Calculated properties

- amorphous InGaZnO4 (cooled at 270 K/ps), O atom (bonded to 2 In, 1 Ga and 1 Zn at 1.97 to 2.36 Å), defect-free, quenched sample 7: r2SCAN meta-GGA (remark: such values missed their lab check; a learned potential made the glass) ¹⁷O quadrupole coupling constant (C_Q) -1.71 MHz, asymmetry parameter of the nuclear quadrupole interaction 0.79